At the Boltzmann transport at a constant relaxation time (r2SCAN's bands fitted to HSE06's, with spin-orbit coupling) level, SnHfO4 (space group P2/c) (temperature: 600, bands: hse06, doping: 19) shows a CRTA Seebeck coefficient α at nh = 10¹⁹ cm⁻³ and T = 600 K of 634 μV/K, a transport effective mass at a hole density of 10¹⁹ cm⁻³ and 600 K of 4.12 m_0, a Nv*K* (p-type, 10¹⁹ cm⁻³, 600 K) of 2.2, a power factor S²σ at optimal hole doping at 600 K for a relaxation time of 10 fs of 38.0 μW/(cm K²), a p-type PF_max (best axis, 600 K, τ = 10 fs) of 43.3 μW/(cm K²) and a ratio of the maximum p-type power factor along the best axis to the worst-axis power factor at the same carrier concentration and 600 K of 1.3.

According to Boltzmann transport at a constant relaxation time (r2SCAN's bands fitted to HSE06's, with spin-orbit coupling), ZrSr4N4 (space group P-1) (temperature: 600, bands: hse06, doping: 19) has a CRTA Seebeck coefficient α at nh = 10¹⁹ cm⁻³ and T = 600 K of 507 μV/K, a transport effective mass at a hole density of 10¹⁹ cm⁻³ and 600 K of 2.95 m_0, a Nv*K* (p-type, 10¹⁹ cm⁻³, 600 K) of 0.8, a power factor S²σ at optimal hole doping at 600 K for a relaxation time of 10 fs of 13.3 μW/(cm K²), a p-type PF_max (best axis, 600 K, τ = 10 fs) of 25.7 μW/(cm K²) and a ratio of the maximum p-type power factor along the best axis to the worst-axis power factor at the same carrier concentration and 600 K of 5.8.

According to Boltzmann transport at a constant relaxation time (r2SCAN's bands fitted to HSE06's, with spin-orbit coupling), SnGa4Sb2Se (space group I-42m) (temperature: 600, bands: hse06, doping: 19) has a CRTA Seebeck coefficient α at nh = 10¹⁹ cm⁻³ and T = 600 K of 332 μV/K, a transport effective mass at a hole density of 10¹⁹ cm⁻³ and 600 K of 0.44 m_0, a Nv*K* (p-type, 10¹⁹ cm⁻³, 600 K) of 1.8, a power factor S²σ at optimal hole doping at 600 K for a relaxation time of 10 fs of 20.8 μW/(cm K²), a p-type PF_max (best axis, 600 K, τ = 10 fs) of 21.5 μW/(cm K²) and a ratio of the maximum p-type power factor along the best axis to the worst-axis power factor at the same carrier concentration and 600 K of 1.1.

At the Boltzmann transport at a constant relaxation time (r2SCAN's bands fitted to HSE06's, with spin-orbit coupling) level, CaZn2P2 (space group P-3m1) (temperature: 600, bands: hse06, doping: 19) shows a CRTA Seebeck coefficient α at nh = 10¹⁹ cm⁻³ and T = 600 K of 361 μV/K, a transport effective mass at a hole density of 10¹⁹ cm⁻³ and 600 K of 0.44 m_0, a Nv*K* (p-type, 10¹⁹ cm⁻³, 600 K) of 2.6, a power factor S²σ at optimal hole doping at 600 K for a relaxation time of 10 fs of 24.5 μW/(cm K²), a p-type PF_max (best axis, 600 K, τ = 10 fs) of 24.9 μW/(cm K²) and a ratio of the maximum p-type power factor along the best axis to the worst-axis power factor at the same carrier concentration and 600 K of 1.0.